formula & case & theory & remark & result \\
\hline
In-Ga-Zn oxide (amorphous, 2:3:1 metal atomic ratio) & O atom (bonded to 3 In and 1 Zn; 3.52 Å from the defect) at an O vacancy (charge +2; the missing O was bonded to 1 In, 1 Ga and 1 Zn; nearest metals Zn at 2.3 Å, In at 2.4 Å, Ga at 2.6 Å, In at 3.0 Å and In at 3.2 Å) & r2SCAN & not checked against measurements; a learned potential made the glass; includes a lasting rearrangement of the glass; without the cell's charged background, about 0.2 eV higher per unit of positive charge; with the core hole its sign may differ & O 1s XPS binding energy shift (initial-state approximation) referenced to the mean of all O sites in the defect-free film 0.96 eV; defect-induced initial-state shift in the O 1s binding energy of the same atom 0.46 eV \\
non-crystalline Ga-Zn oxide of metal composition Ga:Zn = 1:2 & O atom (bonded to 1 Ga and 3 Zn; 2.78 Å from the defect) at an O vacancy holding two H (charge 0; as two H on metals; the missing O was bonded to 1 Ga and 3 Zn; nearest metals Ga at 1.8 Å, Zn at 2.1 Å, Zn at 2.2 Å, Zn at 3.1 Å and Zn at 3.2 Å) & r2SCAN & not checked against measurements; a learned potential made the glass; includes a lasting rearrangement of the glass; with the core hole its sign may differ & O 1s XPS binding energy shift (initial-state approximation) referenced to the mean of all O sites in the defect-free film 0.40 eV; defect-induced initial-state shift in the O 1s binding energy of the same atom -0.03 eV \\
In-Ga-Zn oxide (amorphous, 10:1:1 metal atomic ratio) & O atom (bonded to 4 In and 1 Zn; to 3 In without the defect; 3.55 Å from the defect) at an O vacancy holding one H (charge -1; as H on metal; the missing O was bonded to 2 In and 1 Ga; nearest metals In at 1.6 Å, In at 2.1 Å, Ga at 2.4 Å, Zn at 3.6 Å and In at 3.9 Å) & r2SCAN & not checked against measurements; a learned potential made the glass; it may ionize in a larger cell; metals trap two of the electrons, and in HSE06 such forms are almost never as stable as charge +1; without the cell's charged background, about 0.2 eV higher per unit of positive charge; with the core hole its sign may differ & O 1s XPS binding energy shift (initial-state approximation) referenced to the mean of all O sites in the defect-free film -0.21 eV; defect-induced initial-state shift in the O 1s binding energy of the same atom 0.11 eV \\
amorphous Ga-Zn oxide (Ga:Zn = 2:1) & O atom (bonded to 3 Ga; 3.34 Å from the defect) at an O vacancy holding one H (charge -1; as H on metal; the missing O was bonded to 2 Ga and 2 Zn; nearest metals Ga at 1.6 Å, Ga at 2.1 Å, Zn at 2.4 Å, Zn at 3.3 Å and Zn at 3.4 Å) & r2SCAN & not checked against measurements; a learned potential made the glass; metals trap two of the electrons; includes a lasting rearrangement of the glass; without the cell's charged background, about 0.2 eV higher per unit of positive charge; with the core hole its sign may differ & O 1s XPS binding energy shift (initial-state approximation) referenced to the mean of all O sites in the defect-free film -0.22 eV; defect-induced initial-state shift in the O 1s binding energy of the same atom 0.01 eV \\
amorphous Ga2O3 & O atom (bonded to 3 Ga; 3.59 Å from the defect) (the higher in shift of 2 such) at interstitial H (charge -1; as a hydroxyl; nearest metals Ga at 2.4 Å, Ga at 2.5 Å, Ga at 2.7 Å, Ga at 2.9 Å and Ga at 3.2 Å) & r2SCAN & not checked against measurements; a learned potential made the glass; metals trap two of the electrons; includes a lasting rearrangement of the glass; without the cell's charged background, about 0.2 eV higher per unit of positive charge; with the core hole its sign may differ & O 1s XPS binding energy shift (initial-state approximation) referenced to the mean of all O sites in the defect-free film 0.17 eV; defect-induced initial-state shift in the O 1s binding energy of the same atom 0.13 eV \\
non-crystalline In-Zn oxide of metal composition In:Zn = 2:1 & O atom (bonded to 3 In; to 2 In and 1 Zn without the defect; 1.90 Å from the defect) at an O vacancy (charge +2; the missing O was bonded to 3 In; nearest metals In at 2.0 Å, In at 2.0 Å, In at 2.2 Å, In at 3.4 Å and In at 3.4 Å) & r2SCAN & not checked against measurements; a learned potential made the glass; without the cell's charged background, about 0.2 eV higher per unit of positive charge; with the core hole its sign may differ & O 1s XPS binding energy shift (initial-state approximation) referenced to the mean of all O sites in the defect-free film 0.06 eV; defect-induced initial-state shift in the O 1s binding energy of the same atom 0.18 eV \\
amorphous InGaZnO4 quenched at 3 K/ps & O atom (bonded to 1 In, 1 Ga and 1 Zn; 3.08 Å from the defect) at an O vacancy with one H 3.7 Å away (charge -1; as H on metal; the missing O was bonded to 1 In, 1 Ga and 2 Zn; the metals nearest to the vacant site are Ga at 1.2 Å, Ga at 1.7 Å, Ga at 2.8 Å, Zn at 3.0 Å and In at 3.3 Å) & r2SCAN & not checked against measurements; a learned potential made the glass; it may ionize in a larger cell; metals trap two of the electrons, and in HSE06 such forms are almost never as stable as charge +1; without the cell's charged background, about 0.2 eV higher per unit of positive charge; with the core hole its sign may differ & O 1s XPS binding energy shift (initial-state approximation) referenced to the mean of all O sites in the defect-free film -0.47 eV; defect-induced initial-state shift in the O 1s binding energy of the same atom -0.23 eV \\
amorphous In-Ga-Zn oxide (In:Ga:Zn = 1:4:1) & O atom (bonded to 2 Ga and 1 Zn; 3.00 Å from the defect) at an O vacancy (charge 0; the missing O was bonded to 3 Ga; nearest metals Ga at 2.2 Å, Ga at 2.3 Å, Ga at 2.3 Å, Zn at 2.8 Å and Ga at 3.1 Å) & r2SCAN & not checked against measurements; a learned potential made the glass; includes a lasting rearrangement of the glass; with the core hole its sign may differ & O 1s XPS binding energy shift (initial-state approximation) referenced to the mean of all O sites in the defect-free film 0.25 eV; defect-induced initial-state shift in the O 1s binding energy of the same atom 0.04 eV \\
non-crystalline Ga-Zn oxide of metal composition Ga:Zn = 1:1 & O atom (bonded to 2 Ga and 2 Zn; 3.15 Å from the defect) at interstitial H (charge -1; as H on metal; nearest metals Ga at 1.6 Å, Ga at 2.5 Å, Zn at 2.7 Å, Ga at 2.8 Å and Zn at 3.0 Å) & r2SCAN & not checked against measurements; a learned potential made the glass; usually not the lowest form at this charge; includes a lasting rearrangement of the glass; without the cell's charged background, about 0.2 eV higher per unit of positive charge; with the core hole its sign may differ & O 1s XPS binding energy shift (initial-state approximation) referenced to the mean of all O sites in the defect-free film -0.57 eV; defect-induced initial-state shift in the O 1s binding energy of the same atom -0.39 eV \\
non-crystalline In-Ga oxide of metal composition In:Ga = 1:1 & O atom (bonded to 1 In and 2 Ga; 3.05 Å from the defect) at an O vacancy (charge 0; the missing O was bonded to 1 In and 2 Ga; nearest metals Ga at 1.4 Å, In at 1.9 Å, Ga at 2.2 Å, In at 3.6 Å and Ga at 3.7 Å) & r2SCAN & not checked against measurements; a learned potential made the glass; with the core hole its sign may differ & O 1s XPS binding energy shift (initial-state approximation) referenced to the mean of all O sites in the defect-free film 0.45 eV; defect-induced initial-state shift in the O 1s binding energy of the same atom 0.29 eV \\
amorphous In-Zn oxide (In:Zn = 1:3) & O atom (bonded to 3 In and 1 Zn; to 2 In and 2 Zn without the defect; 2.99 Å from the defect) at an O vacancy holding two H (charge 0; as two H on metals; the missing O was bonded to 3 In and 1 Zn; nearest metals In at 1.7 Å, Zn at 2.3 Å, In at 2.4 Å, In at 2.7 Å and In at 3.6 Å) & r2SCAN & not checked against measurements; a learned potential made the glass; with the core hole its sign may differ & O 1s XPS binding energy shift (initial-state approximation) referenced to the mean of all O sites in the defect-free film -0.23 eV; defect-induced initial-state shift in the O 1s binding energy of the same atom -0.19 eV \\
non-crystalline Ga-Zn oxide of metal composition Ga:Zn = 1:5 & O atom (bonded to 1 Ga and 2 Zn; 2.93 Å from the defect) at interstitial H (charge -1; as a hydroxyl; nearest metals Zn at 2.4 Å, Zn at 2.5 Å, Zn at 2.5 Å, Zn at 2.8 Å and Zn at 3.1 Å) & r2SCAN & not checked against measurements; a learned potential made the glass; it may ionize in a larger cell; metals trap two of the electrons, and in HSE06 such forms are almost never as stable as charge +1; without the cell's charged background, about 0.2 eV higher per unit of positive charge; with the core hole its sign may differ & O 1s XPS binding energy shift (initial-state approximation) referenced to the mean of all O sites in the defect-free film -0.28 eV; defect-induced initial-state shift in the O 1s binding energy of the same atom 0.05 eV \\
non-crystalline In-Zn oxide of metal composition In:Zn = 1:1 & O atom (neighbours Zn at 2.11 Å (which has 4 O), In at 2.14 Å (6 O), In at 2.23 Å (5 O), In at 2.26 Å (5 O)), defect-free, quenched sample 7 & r2SCAN & not checked against measurements; a learned potential made the glass & O 1s XPS binding energy shift (initial-state approximation) referenced to the mean of all O sites in the defect-free film 0.43 eV \\
In-Ga-Zn oxide (amorphous, 2:1:2 metal atomic ratio) & O atom (bonded to 2 In and 1 Zn; 2.77 Å from the defect) at interstitial H (charge -1; as H on metal; nearest metals Zn at 1.6 Å, Ga at 1.8 Å, In at 2.8 Å, In at 3.1 Å and In at 3.3 Å) & r2SCAN & not checked against measurements; a learned potential made the glass; usually not the lowest form at this charge; without the cell's charged background, about 0.2 eV higher per unit of positive charge; with the core hole its sign may differ & O 1s XPS binding energy shift (initial-state approximation) referenced to the mean of all O sites in the defect-free film -0.38 eV; defect-induced initial-state shift in the O 1s binding energy of the same atom -0.09 eV \\
non-crystalline In-Ga oxide of metal composition In:Ga = 2:1 & O atom (bonded to 3 In and 1 Ga; 3.24 Å from the defect) at an O vacancy holding one H (charge +1; as H on metal; the missing O was bonded to 3 In and 1 Ga; nearest metals In at 2.2 Å, In at 2.2 Å, In at 2.2 Å, Ga at 2.3 Å and Ga at 4.0 Å) & r2SCAN & not checked against measurements; a learned potential made the glass; without the cell's charged background, about 0.2 eV higher per unit of positive charge; with the core hole its sign may differ & O 1s XPS binding energy shift (initial-state approximation) referenced to the mean of all O sites in the defect-free film 0.11 eV; defect-induced initial-state shift in the O 1s binding energy of the same atom 0.12 eV \\
non-crystalline In-Ga oxide of metal composition In:Ga = 1:5 & O atom (bonded to 3 Ga; 2.73 Å from the defect) at an O vacancy holding two H (charge +2; as one H on metal and a hydroxyl; the missing O was bonded to 1 In and 2 Ga; nearest metals Ga at 1.8 Å, Ga at 1.9 Å, In at 2.3 Å, Ga at 3.1 Å and Ga at 3.3 Å) & r2SCAN & not checked against measurements; a learned potential made the glass; without the cell's charged background, about 0.2 eV higher per unit of positive charge; with the core hole its sign may differ & O 1s XPS binding energy shift (initial-state approximation) referenced to the mean of all O sites in the defect-free film 0.47 eV; defect-induced initial-state shift in the O 1s binding energy of the same atom 0.17 eV \\